Task: estimate the r2SCAN+U result for Zn₃FeO₄ [Pm, no. 6].
Answer: cell volume per atom 12.0 Å3/atom

Task: estimate the r2SCAN+rVV10 result for LaSc2NbS6 [P-1].
Answer: cell volume per atom 23.0 Å3/atom

Task: estimate the r2SCAN result for CaGa₂WTe₆ [P1, no. 1].
Answer: cell volume per atom 32.7 Å3/atom

Task: estimate the r2SCAN+rVV10 result for NiBTe₃ [P3̄1c, no. 163].
Answer: cell volume per atom 21.7 Å3/atom

Task: estimate the r2SCAN result for SrNiC [C2/m].
Answer: cell volume per atom 17.0 Å3/atom

Task: estimate the r2SCAN result for SrCaSi₂F₁₂ [R3̄, no. 148].
Answer: cell volume per atom 13.7 Å3/atom

Q: What does r2SCAN give for V₂NiH₆ [Cm, no. 8] (no spin)?
A: The cell volume per atom is 6.1 Å3/atom.

Task: estimate the r2SCAN+U+rVV10 result for CrSb2O7 [C2/c].
Answer: cell volume per atom 10.8 Å3/atom

Q: What does r2SCAN give for YScZrO₅ [P1̄, no. 2]?
A: The cell volume per atom is 12.7 Å3/atom.

Task: estimate the r2SCAN+rVV10 result for Na₂AgGaBi₂ [P3m1, no. 156].
Answer: cell volume per atom 25.4 Å3/atom

Task: estimate the r2SCAN result for MnAl₂ [C2/c, no. 15].
Answer: cell volume per atom 14.2 Å3/atom

Q: What does r2SCAN give for Y₄ZrSi [Cmcm, no. 63]?
A: The cell volume per atom is 28.1 Å3/atom.

Q: What does r2SCAN give for Fe2AlSn [Fm-3m]?
A: The cell volume per atom is 14.1 Å3/atom.

Q: What does r2SCAN give for Al₃B₈ [Immm, no. 71]?
A: The cell volume per atom is 8.9 Å3/atom.

Task: estimate the r2SCAN+rVV10 result for Bi₂Sb₂S₃ [R3̄m, no. 166].
Answer: cell volume per atom 27.7 Å3/atom

Q: What does r2SCAN+rVV10 give for AgSbTe₃ [P1̄, no. 2]?
A: The cell volume per atom is 29.4 Å3/atom.

Q: What does r2SCAN give for YIn₃O₆ [Ia3̄, no. 206]?
A: The cell volume per atom is 13.6 Å3/atom.

Task: estimate the r2SCAN+rVV10 result for Fe₂Au₅As₃ [Pm, no. 6].
Answer: cell volume per atom 16.1 Å3/atom

Q: What does r2SCAN+rVV10 give for DyAl₂PBr₆ [Ccce, no. 68]?
A: The cell volume per atom is 32.0 Å3/atom.

Task: estimate the r2SCAN result for HfBe₂B₁₀ [Cmce, no. 64].
Answer: cell volume per atom 8.3 Å3/atom

Task: estimate the r2SCAN+U result for Ni₂InAlO₅ [Pmma, no. 51].
Answer: cell volume per atom 10.6 Å3/atom

Q: What does r2SCAN give for Li2IrTeSe5 [P-1]?
A: The cell volume per atom is 22.5 Å3/atom.

Task: estimate the r2SCAN+rVV10 result for GeSb₄Se₄ [R3̄m, no. 166].
Answer: cell volume per atom 28.1 Å3/atom

Task: estimate the r2SCAN result for TiVSi₄ [P6₄22, no. 181].
Answer: cell volume per atom 13.2 Å3/atom